DFT results

DFT (r2SCAN) run on Ca3Y [P-6m2] finished: ρ × λ (worst axis) = 124 ×10⁻¹⁶ Ω m²
DFT (r2SCAN) run on K2RhO3 [P63/mcm] finished: principal component of the electric field gradient at the oxygen site = -6.93 ×10²¹ V/m², (Vxx − Vyy)/Vzz at the O site = 0.53, absolute value of the nuclear quadrupole coupling constant of oxygen = 4.29 MHz, highest pure quadrupole resonance frequency of oxygen = 1.23 MHz
DFT (r2SCAN) run on Pd2Ag2AuIn2 [C2/m] finished: palladium 4d density of states at the Fermi energy per eV per palladium atom = 0.22, silver 4d density of states at the Fermi energy per eV per silver atom = 0.052, gold 5d density of states at the Fermi energy per eV per gold atom = 0.071, indium 5s density of states at the Fermi energy per eV per indium atom = 0.12, indium 5p density of states at the Fermi energy per eV per indium atom = 0.38
DFT (r2SCAN) run on Ni3GaAl2 [P4/mmm] finished: atomic volume = 11.8 Å^3/atom
DFT (r2SCAN) run on YNiSiC [P4/nmm] finished: absorption cross section per particle volume (C_abs/V) for a small sphere immersed in water, 400 to 700 nm = 19 μm²/μm³, absorption cross section per particle volume (C_abs/V) for a small sphere immersed in water, 700 to 1350 nm = 6.8 μm²/μm³
DFT (r2SCAN) run on CaMgGa2Al2 [P-3m1] finished: DOS at EF = 0.38 per eV per atom
DFT (r2SCAN) run on CsRuF5 [C2/c] finished: formation energy = -2.37 eV/atom
DFT (r2SCAN) run on Sc5Hf5Sn6 [Amm2] finished: ρ × λ (worst axis) = 53.1 ×10⁻¹⁶ Ω m²
DFT (r2SCAN) run on Gd4NS3Cl3 [P63mc] finished: net magnetization = 0.00 Bohr magnetons per atom
DFT (r2SCAN) run on BaRuZnH6 [P312] finished: electron DOS effective mass = 2.0 m₀, effective conduction band density of states (300 K) = 7.1e+19 cm^-3, CB1–CB2 separation = 2.92 eV, hole effective mass mp* = 4.7 m₀, m*_DOS,h = 14 m₀, effective DOS Nv (T = 300 K) = 1.3e+21 cm^-3
DFT (r2SCAN) run on Zr5Te [C2/m] finished: second-order elastic constant C46 = -0.4 GPa
DFT (r2SCAN) run on Mg4Zn3Ga [R-3m] finished: average atomic basin volume of magnesium from Bader analysis = 6.4 Å3, average atomic basin volume of zinc from Bader analysis = 28.1 Å3, average atomic basin volume of gallium from Bader analysis = 31.5 Å3